Computed values

formula; symmetry; system; functional; remark; result
Ta2WMn; No. 225; (110)-oriented surface, 11.1 Å film; r2SCAN; doubtful; work function 4.8 eV
MgMoRh2; No. 123; -; HISS; -; density of states within about 0.4 eV of the Fermi level 0.505 states/eV per atom
Sr2MnS2F2; No. 115; manganese-site iron, 1 in 4; r2SCAN; -; "computed widest gap near the Fermi level 1.096 eV; computed gap between filled and empty levels 0.705 eV"
Mg7In2Ga; No. 156; neutral indium monovacancy (8-fold site), 40-atom cell, from the pure elements; r2SCAN; -; formation energy 1.4 eV
Hf3Au5; No. 123; neutral gold monovacancy (site 3 of 3), 32-atom cell, Au-rich; AM05; doubtful: it includes the strain energy of another functional's geometry; formation energy 1.9 eV
Ti2ZnO; Cmcm; (001) surface, 4.1 Å film; LDA; -; density of states within about 0.2 eV of the Fermi level 0.996 states/eV per atom
Ca4PdAg; No. 124; -; r2SCAN; -; "lattice constant a 7.317 Å; lattice constant c 6.583 Å; density 3.530 g/cm³; mean distance to the nearest neighbour 3.094 Å; shortest distance between two atoms 3.065 Å"
Fe3Al5; P4/mmm; (110) surface, 8.3 Å film; r2SCAN; doubtful; "mean distance to the nearest neighbour 2.449 Å; distance between the film's outermost nuclei 6.481 Å; shortest distance between two atoms 2.392 Å"
TiTa2W4; No. 12; (001)-oriented surface, 14.2 Å film; r2SCAN; -; "mean distance to the nearest neighbour 2.674 Å; distance between the film's outermost nuclei 12.85 Å; shortest distance between two atoms 2.533 Å"
RbP2H3O6; No. 2; phosphorus-site selenium (site 2 of 2), 1 in 4; mBEEF; -; "net spin moment of the cell 1 μB; largest spin moment on one atom 0.241 μB"
In2Ga2SSe3; No. 6; -; HSE06+D3(BJ); -; "computed widest gap near the Fermi level 1.504 eV; computed gap between filled and empty levels 1.504 eV"
Ca4AuZn; No. 123; (101)-oriented surface, 10.5 Å film; r²SCAN+D3(BJ)-ATM; -; surface energy 0.9 J/m2